Calculated properties

Crystal, System, Functional, Remark, Result
cyclo[CH(O)CHCHCHCHCH]* → C6H6* + O* on Ir(100), -, harmonic transition-state theory on r²SCAN+rVV10//rev-vdW-DF2, the same calculation in rev-vdW-DF2 missed its lab check on barriers, "log10(kf/s⁻¹) at 200 °C 9.6; log10(kf/s⁻¹) at 300 °C 10.3; log10(kf/s⁻¹) at 400 °C 10.7; common logarithm of the rate constant of the back reaction in s⁻¹ per site, at 300 °C and unit coverages -0.6"
reaction Ru(Me-amd)2(CO)2* → Ru(CH3NC(CH3)NCH2)(Me-amd)(CO)2* + H* on Ru(0001), "Me-amd: N,N'-dimethylacetamidinate", harmonic transition-state theory on r²SCAN+rVV10//rev-vdW-DF2, the same calculation in rev-vdW-DF2 missed its lab check on barriers, "log10(kf/s⁻¹) at 200 °C 9.4; log10(kf/s⁻¹) at 300 °C 10.1; log10(kf/s⁻¹) at 400 °C 10.6; common logarithm of the rate constant of the back reaction in s⁻¹ per site, at 300 °C and unit coverages 5.1"
H-elimination step cyclo[CH(O)CHCHCHCH]* → cyclo[CCHCH(O)CHCH]* + H* on an Rh(100) slab, -, harmonic transition-state theory on rev-vdW-DF2, this method missed its lab check on barriers, "log10(kf/s⁻¹) at 200 °C 5.3; log10(kf/s⁻¹) at 300 °C 6.7; log10(kf/s⁻¹) at 400 °C 7.7; common logarithm of the rate constant of the back reaction in s⁻¹ per site, at 300 °C and unit coverages 9.1"
surface reaction (CH3)3CNH2(ad) → CH3C(CH2)(CH3)NH2(ad) + H(ad) on ethylbenzene-modified Mo(110) (1.7 molecules nm⁻²), "1.75 nm² cell, PhEt: ethylbenzene", harmonic transition-state theory on optB88-vdW//rev-vdW-DF2, "the same calculation in rev-vdW-DF2 missed its lab check on clean surfaces' barriers; the layer rearranges into a higher form than its reference, and a lower one may exist; the search may have missed a lower arrangement of the layer; may be too fast, as any rise to the separated fragments isn't counted", log10(kf/s⁻¹) at 200 °C 3.1; log10(kf/s⁻¹) at 300 °C 4.7; log10(kf/s⁻¹) at 400 °C 5.8
reaction Al(C2H5)* + H* → Al* + C2H6* on Al/Cu-terminated θ-CuAl2(101), -, harmonic transition-state theory on rev-vdW-DF2, this method missed its lab check on barriers, "log10 of the forward reaction rate per site in s⁻¹ at unit coverages and 200 °C -2.9; log10 of the forward reaction rate per site in s⁻¹ at unit coverages and 300 °C -0.2; log10 of the forward reaction rate per site in s⁻¹ at unit coverages and 400 °C 1.8; common logarithm of the rate constant of the back reaction in s⁻¹ per site, at 300 °C and unit coverages -1.5"